DFT results

SnHgS2 in P-1, (010) surface, 10.4 Å film
functional: DFT-LDA
remark: doubtful: it includes the strain energy of another functional's geometry
E$_{surf}$: 0.63 J/m^2

(0001) CoAl$_3$ surface in P6$_3$/mmc, 15.0 Å thin film
functional: DFT (PBEsol)
E$_{surf}$: 1.74 J/m^2

(110) TaSi$_2$C$_3$ surface in Cmc2$_1$, 14.8 Å thin film
functional: PET-OMat-S (machine-learned potential)
E$_{surf}$: 2.17 J/m^2

SrPtAl2 in R-3m, (10-10) surface, 9.9 Å film
functional: HSE06 hybrid DFT
remark: doubtful: it includes the strain energy of another functional's geometry
E$_{surf}$: 1.20 J/m^2

(10-10) SrNiSi$_2$ surface in R-3m, 4.5 Å thin film
functional: DFT (PBEsol)
E$_{surf}$: 1.21 J/m^2

(100) BaAl$_2$Sn$_2$ surface in P4/nmm, 5.1 Å thin film
functional: r2SCAN meta-GGA
E$_{surf}$: 0.53 J/m^2

(010) NbRhNi surface in Amm2, 7.2 Å thin film
functional: HSEsol
remark: doubtful: it includes the strain energy of another functional's geometry
E$_{surf}$: 2.87 J/m^2

(101) Zr$_4$IrPt surface in P4/mcc, 6.3 Å thin film
functional: r2SCAN meta-GGA
E$_{surf}$: 1.85 J/m^2

Mg$_2$SiO$_4$ (magnesium orthosilicate) in Fddd, (010) facet, 9.3 Å thin film
functional: r2SCAN meta-GGA
E$_{surf}$: 0.93 J/m^2

CoPtCu2 in I4/mmm, (100) surface, 7.3 Å film
functional: DFT (PBEsol)
E$_{surf}$: 2.12 J/m^2

(100) Cu$_2$Ru$_3$O$_8$ surface in C2/m, 14.1 Å thin film
functional: r2SCAN+rVV10
E$_{surf}$: 0.63 J/m^2

InGaAs2 in I-42d, (110) surface, 10.4 Å film
functional: r2SCAN+SOC
remark: doubtful: it includes the strain energy of another functional's geometry
E$_{surf}$: 0.64 J/m^2